First-principles data

hexagonal PtHoAs (#194)
functional: r²SCAN
rigidity modulus: 49.4 GPa
tensile modulus: 131 GPa
ν: 0.33
density: 12.2 g/cm^3
inverse volume compressibility: 118 GPa
universal anisotropy factor AU: 0.39

ScNbMn4 (R3m)
functional: r²SCAN
rigidity modulus: 77.6 GPa
tensile modulus: 168 GPa
ν: 0.08
density: 6.33 g/cm^3
inverse volume compressibility: 67.5 GPa
universal anisotropy factor AU: 0.13

tetragonal Cu₄IrSc₅ (#123)
functional: r²SCAN
rigidity modulus: 48.8 GPa
tensile modulus: 127 GPa
ν: 0.30
density: 6.61 g/cm^3
inverse volume compressibility: 108 GPa
universal anisotropy factor AU: 0.14

trigonal AlAgBaF₆ (#149)
functional: r²SCAN
rigidity modulus: 14.0 GPa
tensile modulus: 38.9 GPa
ν: 0.39
density: 4.39 g/cm^3
inverse volume compressibility: 53.4 GPa
universal anisotropy factor AU: 2.9

Y3IrO (Cmcm)
functional: r²SCAN
rigidity modulus: 40.9 GPa
tensile modulus: 108 GPa
ν: 0.32
density: 7.76 g/cm^3
inverse volume compressibility: 103 GPa
universal anisotropy factor AU: 0.62

KNa2Sb (Fm-3m)
functional: r2SCAN+rVV10
rigidity modulus: 16.3 GPa
tensile modulus: 39.3 GPa
ν: 0.21
density: 3.05 g/cm^3
inverse volume compressibility: 22.3 GPa
universal anisotropy factor AU: 0.36

orthorhombic Zn₃Pt₃Pd₂ (#71)
functional: r²SCAN
rigidity modulus: 56.5 GPa
tensile modulus: 154 GPa
ν: 0.37
density: 14.3 g/cm^3
inverse volume compressibility: 190 GPa
universal anisotropy factor AU: 1.1

tetragonal Pt₉PdV₂ (#123)
functional: r²SCAN
rigidity modulus: 97.2 GPa
tensile modulus: 258 GPa
ν: 0.33
density: 18.3 g/cm^3
inverse volume compressibility: 251 GPa
universal anisotropy factor AU: 0.23

Rh4Zn3Al (P4/mmm)
functional: r²SCAN
rigidity modulus: 95.9 GPa
tensile modulus: 248 GPa
ν: 0.29
density: 9.95 g/cm^3
inverse volume compressibility: 202 GPa
universal anisotropy factor AU: 0.29

hexagonal Ta₃MnS₆ (#182)
functional: r²SCAN
rigidity modulus: 55.4 GPa
tensile modulus: 135 GPa
ν: 0.22
density: 7.16 g/cm^3
inverse volume compressibility: 74.3 GPa
universal anisotropy factor AU: 0.87

triclinic Al₂ZnCu₈ (#2)
functional: r²SCAN
rigidity modulus: 44.4 GPa
tensile modulus: 121 GPa
ν: 0.36
density: 7.84 g/cm^3
inverse volume compressibility: 148 GPa
universal anisotropy factor AU: 6.6

Mg6InGa (P4/mmm)
functional: r²SCAN
rigidity modulus: 23.0 GPa
tensile modulus: 59.2 GPa
ν: 0.28
density: 3.24 g/cm^3
inverse volume compressibility: 45.8 GPa
universal anisotropy factor AU: 0.08

orthorhombic Sn₂Ba₅P₆ (#55)
functional: r2SCAN+rVV10
rigidity modulus: 24.2 GPa
tensile modulus: 61.1 GPa
ν: 0.26
density: 4.67 g/cm^3
inverse volume compressibility: 42.8 GPa
universal anisotropy factor AU: 0.32

orthorhombic IrSrGe₂ (#63)
functional: r²SCAN
rigidity modulus: 32.6 GPa
tensile modulus: 87.4 GPa
ν: 0.34
density: 8.29 g/cm^3
inverse volume compressibility: 90.3 GPa
universal anisotropy factor AU: 0.42

rhombohedral IrY₆O₁₂ (#148)
functional: r²SCAN
rigidity modulus: 71.6 GPa
tensile modulus: 186 GPa
ν: 0.30
density: 5.95 g/cm^3
inverse volume compressibility: 155 GPa
universal anisotropy factor AU: 0.10

hexagonal BaLiSb (#194)
functional: r2SCAN+rVV10
rigidity modulus: 26.2 GPa
tensile modulus: 62.4 GPa
ν: 0.19
density: 4.66 g/cm^3
inverse volume compressibility: 33.2 GPa
universal anisotropy factor AU: 0.27

trigonal Mo₂ZrO₈ (#163)
functional: r2SCAN+rVV10
rigidity modulus: 18.1 GPa
tensile modulus: 46.3 GPa
ν: 0.28
density: 4.05 g/cm^3
inverse volume compressibility: 27.1 GPa
universal anisotropy factor AU: 1.6
measured: bulk modulus 17 GPa (α); Mo2ZrO8 (monoclinic, C2/c): density 4.771 g/cm³ (powder, X-ray density, X-ray diffraction)

tetragonal AuCu₂Pd₉ (#123)
functional: r²SCAN
rigidity modulus: 49.7 GPa
tensile modulus: 136 GPa
ν: 0.37
density: 12.1 g/cm^3
inverse volume compressibility: 177 GPa
universal anisotropy factor AU: 1.2

orthorhombic Zn₂PdMgLa (#44)
functional: r²SCAN
rigidity modulus: 20.0 GPa
tensile modulus: 54.8 GPa
ν: 0.37
density: 6.46 g/cm^3
inverse volume compressibility: 69.3 GPa
universal anisotropy factor AU: 1.4

rhombohedral Mg₉La₂Ca (#166)
functional: r²SCAN
rigidity modulus: 18.7 GPa
tensile modulus: 47.7 GPa
ν: 0.27
density: 2.70 g/cm^3
inverse volume compressibility: 34.9 GPa
universal anisotropy factor AU: 0.14

tetragonal Al₂Ga₂Ba (#139)
functional: r²SCAN
rigidity modulus: 41.6 GPa
tensile modulus: 100 GPa
ν: 0.21
density: 4.89 g/cm^3
inverse volume compressibility: 56.8 GPa
universal anisotropy factor AU: 0.10

C20H24N6NiO4 (P-1)
functional: r2SCAN+rVV10
rigidity modulus: 4.8 GPa
tensile modulus: 12.9 GPa
ν: 0.35
density: 1.60 g/cm^3
inverse volume compressibility: 13.3 GPa
universal anisotropy factor AU: 5.4

monoclinic MnC₂O₆ (#14)
functional: r2SCAN+U
rigidity modulus: 41.1 GPa
tensile modulus: 98.2 GPa
ν: 0.20
density: 3.21 g/cm^3
inverse volume compressibility: 39.9 GPa
universal anisotropy factor AU: 5.0

orthorhombic NiLiN (#26)
functional: r²SCAN
rigidity modulus: 33.3 GPa
tensile modulus: 85.7 GPa
ν: 0.29
density: 3.46 g/cm^3
inverse volume compressibility: 34.4 GPa
universal anisotropy factor AU: 25